{"formula": "cubic PtPbBi", "sg": "F-43m, No. 216", "case": "(331) surface", "xc": "r2SCAN+rVV10", "γ_surf [J m⁻²]": 0.66}
{"formula": "monoclinic VSbO4", "sg": "C2/c, No. 15", "case": "(010) surface", "xc": "r2SCAN+rVV10", "remark": "perhaps lowered by a distortion", "γ_surf [J m⁻²]": 0.32}
{"formula": "tetragonal Sc5Hf2Ta3Os10", "sg": "I4/mmm, No. 139", "case": "(105) surface", "xc": "DFT (PBEsol)", "γ_surf [J m⁻²]": 3.10}
{"formula": "orthorhombic V5B6", "sg": "Cmmm, No. 65", "case": "(101) surface", "xc": "r2SCAN meta-GGA", "γ_surf [J m⁻²]": 3.36}
{"formula": "rhombohedral ZrTiN2", "sg": "R-3m, No. 166", "case": "(10-14) surface", "xc": "DFT (PBEsol)", "γ_surf [J m⁻²]": 1.53}
{"formula": "tetragonal HfNi4As2", "sg": "P42/mnm, No. 136", "case": "(211) surface, spin polarisation off", "xc": "r2SCAN meta-GGA", "γ_surf [J m⁻²]": 1.46}
{"formula": "rhombohedral GaO(OH)", "sg": "R3m, No. 160", "case": "(11-20) surface", "xc": "r2SCAN+rVV10", "γ_surf [J m⁻²]": 1.52}
{"formula": "Ni2Sn", "sg": "P63/mmc", "case": "(11-24) surface, no spin", "xc": "DFT (PBEsol)", "γ_surf [J m⁻²]": 1.36}
{"formula": "orthorhombic Mg5Zn2O7", "sg": "Cmc21, No. 36", "case": "(110) surface", "xc": "r2SCAN meta-GGA", "γ_surf [J m⁻²]": 1.37}
{"formula": "δ-Y2Si2O7", "sg": "Pnma, No. 62", "case": "(210) surface", "xc": "r2SCAN meta-GGA", "γ_surf [J m⁻²]": 1.17}
{"formula": "trigonal Ga5AlSb5As", "sg": "P3m1, No. 156", "case": "(01-11) surface", "xc": "r2SCAN+rVV10", "γ_surf [J m⁻²]": 0.73}
{"formula": "TiTa3Si2", "sg": "Cmmm", "case": "(131) surface", "xc": "r2SCAN meta-GGA", "γ_surf [J m⁻²]": 2.62}
{"formula": "rhombohedral BaPdPt2", "sg": "R-3m, No. 166", "case": "(0001) surface", "xc": "r2SCAN meta-GGA", "γ_surf [J m⁻²]": 0.87}
{"formula": "monoclinic CaMgAlPN4", "sg": "Pc, No. 7", "case": "(110) surface", "xc": "r2SCAN meta-GGA", "remark": "may be polar", "γ_surf [J m⁻²]": 1.42}
{"formula": "tetragonal NbPt7B", "sg": "P4/mcc, No. 124", "case": "(001) surface", "xc": "r2SCAN+rVV10", "γ_surf [J m⁻²]": 1.76}
{"formula": "hexagonal Sc4ZrNb3Al6", "sg": "P6mm, No. 183", "case": "(10-11) surface", "xc": "r2SCAN meta-GGA", "γ_surf [J m⁻²]": 1.83}